Computed values

Formula & Case & Functional & Remark & Classical hole capture barrier at charge 0 from the configuration coordinate diagram [eV] \\
\hline
monoclinic hafnia & interstitial Rh atom, overall spin moment 0 μB when the defect charge is +1, 1 μB when it is 0 & HISS & one charge is never the lowest (negative U); a lower electronic state was found; the host also self-traps holes; from an extrapolated curve; such barriers missed their lab check, and real ones can be far lower & 2.32 \\